First-principles data

1. Ti3Tc3Ge2Si [P-62m, hexagonal]: r²SCAN density ρ 7.73 g/cc, energy relative to competing phases -61 meV atom⁻¹, cohesive energy per atom 5.84 eV per atom, N(EF) 0.30 per eV per atom
2. HgBr2 [Cmc21, orthorhombic]: r2SCAN+D4 density ρ 6.08 g/cc, energy relative to competing phases -135 meV atom⁻¹; vs measured: density 6.109 g/cm³ (rhombic, 298 K)
3. Be3SiB2 [I-42d, tetragonal]: r2SCAN+rVV10 density ρ 2.48 g/cc, energy relative to competing phases 2 meV atom⁻¹, cohesive energy per atom 4.91 eV per atom
4. LiCr3TeO8 [R3m, rhombohedral]: r2SCAN+U density ρ 4.69 g/cc, energy relative to competing phases 95 meV atom⁻¹